Relaxed structures from a DFT study of interstitial O at the As core of the 90° Shockley partial in BAs (F-43m)

They can include metastable forms and reference structures, such as a clean host or a free molecule. Learned potentials proposed many of the starting structures, and made any amorphous part.

The defect in the dipole's cell (As288B288O, charge +2), relaxed in r2SCAN:
577
Lattice="16.5858 -16.6472 0.0114 18.557 16.6472 -0.0169 0 0 13.5337" pbc="T T T"
As 17.351 -14.202 0.02
B 19.262 -13.496 0.022
As 13.317 -11.429 0.011
As 19.162 -11.422 0.015
B 15.26 -10.727 0.016
B 21.079 -10.705 0.01
As 9.281 -8.688 0.018
As 21.043 -8.65 0.007
As 15.213 -8.647 0.012
B 17.167 -7.963 0.011
As 17.178 -5.886 0.01
As 22.984 -5.92 0.002
B 24.93 -5.263 0.018
B 7.261 -5.176 0.01
B 13.261 -5.178 0.007
B 19.138 -5.206 0.007
As 24.955 -3.214 0.029
As 30.64 -3.212 0
As 7.194 -3.081 0.003
As 13.338 -3.088 0.007
As 19.211 -3.131 0.006
B 3.222 -2.431 0.024
B 15.349 -2.417 0.008
As 15.566 -0.339 0.02
B 0.999 0.355 0.032
B 17.546 0.35 0.001
As 17.78 2.425 0.006
As 6.497 2.485 0.006
As 12.066 2.552 0.021
B 25.705 3.014 -0.005
B 19.764 3.118 0.001
B 13.999 3.178 0.007
As 25.834 5.131 0.019
As 14.078 5.231 0.008
As 19.882 5.195 0.005
B 27.847 5.832 0.01
B 16.019 5.905 0.004
B 21.864 5.874 0.007
As 10.252 7.978 -0.008
As 16.053 7.969 0.006
As 21.904 7.962 0.006
B 12.192 8.641 0.014
B 17.995 8.662 0.003
B 23.874 8.652 0.011
As 12.182 10.683 0.032
As 17.978 10.735 0.002
As 23.861 10.75 0.004
B 14.104 11.382 -0.003
B 19.918 11.432 0.002
As 19.841 13.51 0.002
B 15.947 14.182 -0.006
B 26.894 -2.568 0.116
As 2.996 -0.339 0.064
B 6.747 0.39 0.078
B 11.605 0.566 0.292
As 27.195 -0.569 0.429
B 9.95 0.56 0.992
As 9.327 2.537 1.527
As 10.304 -3.01 1.59
As 29.483 -0.522 1.557
O 28.026 2.093 1.631
B 7.37 5.965 1.643
As 14.453 -14.206 1.709
B 16.371 -13.498 1.714
As 16.252 -11.423 1.708
As 22.045 -11.398 1.693
B 12.281 -10.774 1.706
B 18.185 -10.73 1.706
As 12.251 -8.668 1.699
As 18.14 -8.658 1.702
As 23.934 -8.65 1.678
B 8.291 -7.971 1.709
B 14.22 -7.964 1.705
B 20.079 -7.968 1.7
B 25.877 -8.003 1.694
As 25.873 -5.974 1.704
As 14.231 -5.871 1.705
As 20.087 -5.906 1.699
As 8.292 -5.844 1.697
B 16.211 -5.194 1.704
B 22.031 -5.235 1.695
B 10.28 -5.13 1.65
As 22.081 -3.177 1.695
As 4.247 -3.105 1.718
As 16.288 -3.112 1.707
B 29.7 -2.557 1.697
B 24.019 -2.535 1.711
B 6.205 -2.37 1.728
B 12.382 -2.357 1.682
B 18.274 -2.43 1.699
As 24.136 -0.481 1.677
As 18.464 -0.354 1.69
B 20.46 0.336 1.667
B 14.689 0.363 1.725
B 33.249 0.351 1.684
As 14.896 2.442 1.701
As 20.713 2.408 1.689
As 3.652 2.454 1.709
B 29.113 2.991 1.68
B 16.854 3.126 1.7
B 22.737 3.074 1.689
B 5.532 3.192 1.688
B 11.181 3.301 1.683
As 28.866 5.118 1.693
As 16.962 5.201 1.697
As 22.845 5.166 1.697
As 11.205 5.307 1.691
B 24.848 5.832 1.718
B 13.143 5.935 1.696
B 18.923 5.892 1.697
As 13.159 7.975 1.704
As 18.965 7.97 1.696
As 24.875 7.953 1.704
B 15.091 8.659 1.697
B 20.924 8.662 1.696
As 15.073 10.718 1.697
As 20.912 10.747 1.695
B 16.997 11.421 1.693
B 22.867 11.453 1.697
As 16.923 13.491 1.688
B 18.837 14.2 1.691
As 18.629 16.293 1.697
B 27.804 -5.312 1.754
As 27.797 -3.281 1.798
As 12.727 -0.283 1.766
B 3.972 0.373 1.769
As 26.278 2.197 1.776
As 6.036 -0.271 1.866
B 26.025 0.191 1.927
As 9.847 -0.239 3.024
B 8.358 3.273 3.249
B 9.402 -2.304 3.29
As 32.295 -0.376 3.346
B 30.271 0.334 3.325
As 8.333 5.297 3.315
As 17.354 -14.201 3.409
B 13.465 -13.515 3.425
B 19.263 -13.492 3.409
As 13.31 -11.438 3.401
As 19.16 -11.424 3.399
B 15.257 -10.734 3.4
B 21.08 -10.723 3.392
As 9.281 -8.691 3.397
As 15.212 -8.653 3.396
As 21.039 -8.666 3.39
B 11.254 -7.96 3.385
B 17.166 -7.967 3.394
B 22.971 -7.985 3.376
As 17.178 -5.891 3.393
As 22.967 -5.947 3.385
As 11.257 -5.838 3.368
B 24.91 -5.323 3.39
B 13.251 -5.163 3.397
B 19.136 -5.207 3.391
B 7.311 -5.116 3.398
As 24.914 -3.307 3.397
As 30.641 -3.197 3.404
As 13.306 -3.064 3.406
As 19.209 -3.135 3.39
As 7.3 -2.978 3.392
B 21.168 -2.457 3.387
B 3.205 -2.435 3.402
B 15.333 -2.409 3.404
As 21.315 -0.38 3.376
As 2.98 -0.342 3.416
As 15.546 -0.333 3.44
B 23.259 0.281 3.352
B 1.007 0.357 3.394
B 11.787 0.393 3.442
B 17.552 0.351 3.409
As 17.785 2.426 3.393
As 23.636 2.352 3.431
As 30.108 2.413 3.41
As 12.028 2.482 3.371
As 6.475 2.553 3.395
B 13.974 3.142 3.389
B 19.772 3.116 3.388
As 25.836 5.127 3.431
As 14.064 5.211 3.388
As 19.887 5.196 3.387
B 27.85 5.825 3.39
B 16.012 5.892 3.388
B 21.871 5.878 3.388
B 10.255 5.967 3.375
As 10.253 7.994 3.386
As 16.048 7.96 3.387
As 21.913 7.972 3.386
B 12.196 8.641 3.399
B 17.991 8.656 3.387
B 23.889 8.67 3.391
As 12.188 10.676 3.419
As 17.974 10.73 3.385
As 23.888 10.783 3.385
B 14.103 11.391 3.394
B 19.913 11.427 3.385
As 19.832 13.504 3.382
B 15.944 14.186 3.378
B 26.812 -2.593 3.505
B 25.724 3.013 3.524
B 6.926 0.557 3.69
As 26.474 -0.597 3.812
B 8.57 0.55 4.399
As 24.201 -0.577 4.933
As 9.196 2.519 4.927
As 10.292 -3.009 5.039
As 29.482 -0.4 5.045
B 7.377 5.953 5.031
As 14.449 -14.21 5.107
B 16.368 -13.503 5.109
As 16.247 -11.428 5.095
As 22.043 -11.39 5.092
B 12.293 -10.748 5.088
B 18.181 -10.734 5.092
As 12.256 -8.653 5.079
As 18.137 -8.662 5.088
As 23.938 -8.653 5.065
B 8.291 -7.974 5.09
B 14.224 -7.96 5.085
B 20.076 -7.974 5.082
B 25.875 -7.988 5.086
As 25.872 -5.957 5.095
As 14.236 -5.871 5.083
As 20.083 -5.913 5.083
As 8.292 -5.85 5.085
B 27.807 -5.301 5.122
B 16.215 -5.195 5.085
B 22.026 -5.247 5.077
B 10.274 -5.131 5.065
As 22.069 -3.199 5.078
As 4.227 -3.122 5.086
As 16.298 -3.116 5.086
B 24.008 -2.589 5.075
B 29.658 -2.497 5.082
B 6.165 -2.373 5.083
B 12.334 -2.352 5.118
B 18.281 -2.428 5.084
As 18.477 -0.352 5.094
B 20.451 0.343 5.077
B 3.853 0.37 5.123
B 14.57 0.37 5.144
B 33.24 0.35 5.051
As 26.999 2.347 5.145
As 14.88 2.442 5.091
As 20.703 2.416 5.09
As 3.648 2.46 5.092
B 16.85 3.122 5.083
B 22.709 3.097 5.102
B 28.985 3.092 5.078
B 5.536 3.212 5.091
B 11.131 3.175 5.057
As 11.178 5.236 5.062
As 16.961 5.2 5.081
As 22.84 5.181 5.086
As 28.889 5.175 5.081
B 13.122 5.902 5.079
B 18.924 5.888 5.08
B 24.843 5.855 5.102
As 13.148 7.954 5.087
As 18.964 7.967 5.079
As 24.872 7.963 5.087
B 15.086 8.642 5.078
B 20.923 8.655 5.079
As 15.073 10.7 5.077
As 20.907 10.74 5.076
B 16.995 11.419 5.076
B 22.861 11.441 5.076
As 16.925 13.494 5.071
B 18.843 14.2 5.074
As 18.642 16.294 5.063
As 27.793 -3.268 5.157
As 5.803 -0.289 5.172
As 12.494 -0.26 5.24
B 27.524 0.31 5.307
As 8.676 -0.269 6.404
B 9.142 -2.335 6.665
As 21.417 -0.38 6.73
As 32.36 -0.37 6.746
B 23.469 0.302 6.702
B 30.413 0.308 6.713
As 23.746 2.37 6.743
B 8.356 3.253 6.659
As 8.325 5.281 6.717
As 17.353 -14.202 6.798
B 19.264 -13.495 6.796
As 13.295 -11.439 6.784
As 19.162 -11.422 6.785
B 15.247 -10.737 6.785
B 21.08 -10.704 6.778
As 9.284 -8.681 6.783
As 15.206 -8.653 6.78
As 21.044 -8.649 6.775
B 11.257 -7.966 6.768
B 17.163 -7.966 6.779
B 22.98 -7.965 6.76
As 11.271 -5.856 6.75
As 17.178 -5.888 6.779
As 22.986 -5.917 6.77
B 24.932 -5.261 6.786
B 7.261 -5.176 6.777
B 13.261 -5.177 6.775
B 19.14 -5.204 6.775
As 24.96 -3.21 6.796
As 30.639 -3.217 6.76
As 7.194 -3.081 6.77
As 13.338 -3.087 6.775
As 19.217 -3.129 6.776
B 21.188 -2.452 6.768
B 3.222 -2.431 6.792
B 15.348 -2.416 6.776
As 2.996 -0.339 6.833
As 15.565 -0.339 6.79
B 0.998 0.355 6.802
B 6.748 0.39 6.845
B 17.545 0.351 6.773
As 17.781 2.426 6.778
As 30.005 2.379 6.781
As 6.5 2.484 6.773
As 12.065 2.552 6.788
B 25.83 3.016 6.794
B 19.765 3.119 6.778
B 31.955 3.13 6.775
B 13.997 3.178 6.774
As 25.851 5.133 6.781
As 14.077 5.231 6.774
As 19.884 5.196 6.774
B 27.846 5.843 6.77
B 10.254 5.945 6.751
B 16.018 5.906 6.771
B 21.868 5.875 6.778
As 10.252 7.978 6.759
As 16.053 7.97 6.772
As 21.906 7.963 6.774
B 12.192 8.64 6.78
B 17.994 8.662 6.77
B 23.876 8.651 6.779
As 12.181 10.682 6.797
As 17.977 10.736 6.769
As 23.862 10.75 6.771
B 14.104 11.379 6.762
B 19.917 11.432 6.769
As 19.84 13.511 6.77
B 15.943 14.183 6.759
B 26.902 -2.578 6.873
B 11.604 0.567 7.059
As 27.211 -0.581 7.173
B 9.95 0.56 7.758
As 29.491 -0.55 8.311
As 9.328 2.537 8.294
As 23.935 -8.65 8.445
B 10.281 -5.129 8.417
As 10.304 -3.009 8.357
B 12.381 -2.356 8.449
As 24.231 -0.409 8.448
B 20.471 0.341 8.433
B 11.181 3.301 8.449
B 7.371 5.965 8.41
As 14.418 -14.211 8.477
B 16.351 -13.5 8.481
As 16.245 -11.425 8.475
As 22.048 -11.398 8.46
B 12.263 -10.783 8.474
B 18.182 -10.731 8.473
As 12.239 -8.671 8.466
As 18.14 -8.657 8.469
B 8.293 -7.968 8.476
B 14.213 -7.97 8.472
B 20.082 -7.963 8.467
B 25.878 -8.004 8.461
As 25.873 -5.974 8.471
As 14.229 -5.873 8.472
As 20.094 -5.897 8.466
As 8.293 -5.842 8.464
B 27.803 -5.316 8.52
B 16.209 -5.195 8.471
B 22.043 -5.22 8.462
As 22.107 -3.153 8.463
As 4.247 -3.105 8.485
As 16.289 -3.112 8.474
B 29.699 -2.576 8.463
B 24.059 -2.493 8.48
B 6.206 -2.37 8.495
B 18.277 -2.428 8.466
As 18.471 -0.353 8.457
As 12.725 -0.282 8.533
B 33.235 0.349 8.452
B 3.974 0.373 8.536
B 14.686 0.364 8.492
As 26.74 2.316 8.545
As 14.893 2.443 8.468
As 20.734 2.411 8.456
As 3.66 2.454 8.475
B 28.881 2.985 8.472
B 16.85 3.128 8.466
B 22.775 3.074 8.458
B 5.537 3.193 8.454
As 28.833 5.121 8.463
As 16.961 5.202 8.464
As 22.857 5.166 8.463
As 11.205 5.307 8.458
B 24.861 5.83 8.484
B 13.142 5.936 8.463
B 18.922 5.894 8.463
As 13.158 7.976 8.471
As 18.965 7.971 8.463
As 24.879 7.952 8.47
B 15.09 8.66 8.464
B 20.924 8.663 8.463
As 15.071 10.718 8.464
As 20.911 10.747 8.462
B 16.995 11.422 8.46
B 22.867 11.453 8.464
As 16.918 13.492 8.454
B 18.834 14.201 8.458
As 18.622 16.294 8.464
As 27.795 -3.286 8.565
As 6.037 -0.271 8.633
B 26.189 0.286 8.705
As 9.847 -0.239 9.791
B 8.36 3.273 10.016
B 22.973 -7.982 10.142
As 11.257 -5.836 10.135
B 9.402 -2.304 10.057
As 21.339 -0.372 10.135
As 32.281 -0.378 10.113
B 23.293 0.302 10.109
B 30.235 0.315 10.088
As 29.972 2.388 10.148
As 12.027 2.482 10.138
B 19.77 3.117 10.144
B 31.943 3.12 10.146
As 8.334 5.297 10.082
B 10.255 5.967 10.142
As 19.831 13.504 10.148
B 15.939 14.185 10.145
As 17.359 -14.201 10.164
B 19.267 -13.491 10.168
As 13.29 -11.446 10.164
As 19.161 -11.423 10.163
B 15.245 -10.742 10.164
B 21.081 -10.721 10.157
As 9.282 -8.685 10.166
As 15.206 -8.658 10.162
As 21.041 -8.663 10.156
B 11.252 -7.956 10.154
B 17.163 -7.969 10.16
As 17.179 -5.891 10.159
As 22.972 -5.942 10.152
B 24.914 -5.317 10.157
B 13.25 -5.162 10.164
B 19.139 -5.204 10.157
B 7.311 -5.116 10.165
As 24.925 -3.298 10.164
As 30.637 -3.2 10.177
As 13.306 -3.064 10.172
As 19.216 -3.131 10.155
As 7.3 -2.978 10.159
B 3.205 -2.435 10.168
B 15.333 -2.409 10.169
B 21.179 -2.448 10.151
As 2.979 -0.342 10.181
As 15.546 -0.332 10.204
B 1.005 0.357 10.159
B 11.786 0.393 10.208
B 17.551 0.352 10.172
As 17.784 2.427 10.154
As 23.707 2.361 10.18
As 6.478 2.553 10.162
B 13.973 3.142 10.156
As 25.846 5.127 10.204
As 14.063 5.212 10.155
As 19.888 5.197 10.151
B 27.845 5.836 10.165
B 16.011 5.893 10.154
B 21.874 5.879 10.151
As 10.253 7.993 10.153
As 16.047 7.961 10.154
As 21.914 7.972 10.152
B 12.195 8.641 10.167
B 17.99 8.657 10.154
B 23.891 8.67 10.157
As 12.187 10.677 10.188
As 17.973 10.731 10.152
As 23.889 10.782 10.151
B 14.101 11.389 10.163
B 19.912 11.427 10.152
B 26.821 -2.588 10.276
B 25.821 3.01 10.256
B 6.926 0.557 10.457
As 26.51 -0.585 10.582
B 8.57 0.55 11.167
As 24.209 -0.57 11.695
As 9.196 2.519 11.695
As 14.454 -14.209 11.836
B 16.372 -13.503 11.846
As 12.256 -8.653 11.846
As 23.938 -8.653 11.831
B 20.077 -7.973 11.848
As 14.236 -5.871 11.849
As 20.084 -5.911 11.848
B 22.028 -5.245 11.842
B 10.274 -5.131 11.833
As 22.072 -3.195 11.842
As 10.292 -3.009 11.806
B 24.013 -2.582 11.839
B 6.165 -2.373 11.849
B 18.281 -2.428 11.846
As 29.478 -0.4 11.833
B 20.45 0.344 11.83
B 33.235 0.349 11.815
As 20.699 2.417 11.838
B 16.85 3.122 11.846
B 22.702 3.096 11.827
B 11.131 3.175 11.825
As 11.178 5.236 11.829
As 16.96 5.2 11.846
As 22.837 5.18 11.847
B 13.122 5.902 11.847
B 18.923 5.888 11.844
B 7.377 5.954 11.797
As 18.964 7.967 11.844
B 15.085 8.642 11.846
B 20.923 8.655 11.845
As 15.073 10.701 11.846
As 20.907 10.74 11.842
B 16.995 11.419 11.843
B 22.861 11.44 11.842
As 16.925 13.494 11.838
B 18.843 14.2 11.84
As 18.64 16.293 11.828
As 16.248 -11.427 11.855
As 22.043 -11.39 11.857
B 12.293 -10.747 11.857
B 18.182 -10.733 11.855
As 18.138 -8.661 11.853
B 8.29 -7.973 11.859
B 14.224 -7.959 11.852
B 25.876 -7.988 11.853
As 25.872 -5.956 11.862
As 8.291 -5.85 11.853
B 27.806 -5.298 11.892
B 16.215 -5.195 11.85
As 27.792 -3.263 11.933
As 4.227 -3.123 11.853
As 16.298 -3.116 11.85
B 29.658 -2.496 11.859
B 12.334 -2.352 11.885
As 18.477 -0.352 11.853
As 5.803 -0.289 11.938
B 3.853 0.37 11.888
B 14.57 0.37 11.909
As 14.88 2.442 11.856
As 3.649 2.46 11.855
B 28.985 3.092 11.884
B 5.536 3.212 11.856
As 28.889 5.175 11.853
B 24.84 5.855 11.867
As 13.147 7.955 11.854
As 24.871 7.963 11.853
As 12.494 -0.26 12.006
As 26.994 2.347 11.963
B 27.522 0.309 12.105
As 8.676 -0.269 13.171
B 9.142 -2.335 13.432
B 8.354 3.253 13.426
B 13.489 -13.502 13.522
B 11.258 -7.97 13.537
B 22.98 -7.967 13.526
As 11.27 -5.859 13.518
B 21.178 -2.458 13.531
As 21.393 -0.387 13.488
As 32.365 -0.374 13.518
B 23.432 0.286 13.459
B 30.429 0.323 13.487
As 23.665 2.363 13.484
As 30.156 2.411 13.506
As 8.325 5.282 13.484
B 10.253 5.945 13.518
